The etch step (*N)2(*NH)SiF + HF(g) + H2O(g) → (*N)(*NH)SiF2 + *NH + H2O(g) (HF breaking the Si-N back bond (to *N), with H2O as the proton's relay) on β-Si$_{3}$N$_{4}$(0001) terminated with 6.0 NH$_{2}$/nm² and 6.0 NH/nm² (surface unit cell of 1.50 nm²) was studied in r²SCAN+rVV10 (remark: the saddle covers only a later part of the step), where its minimum possible magnitude of the TS imaginary frequency equals 74 1/cm.

Within r²SCAN+rVV10, the etch step (*O)SiF3 + CF4(g) → *OCF3 + SiF4(g) (CF4 breaking the last Si-O back bond; once the site has reacted with 2 HF) on OH-functionalized amorphous SiO$_{2}$ at 4.1 OH/nm² (initial d(Si-F) = 1.56, 1.57, 1.57 Å and d(Si-O) = 1.60 Å at the reacting Si, 1.60 Å bond broken, cell area 1.45 nm²) (remark: one patch of a glass that a learned potential made; one site of one small amorphous model; the surface is metastable, as it has a lower form; so low a frequency is only rough) is found to have a lower bound on the magnitude of the TS imaginary frequency of 146 1/cm.

The etch step (*Si)2(*SiH)SiF + HF(g) + H2O(g) → (*Si)2SiF2 + *SiH2 + H2O(g) (HF breaking the Si-Si dimer bond, with H2O as the proton's relay; biaxially strained by +2%) on Si(100)-(2×1), with one H on each dimer atom (1.23 nm² cell) was studied in r²SCAN+rVV10 (remark: the saddle covers only part of the step), where its lower bound on the magnitude of the TS imaginary frequency equals 365 1/cm.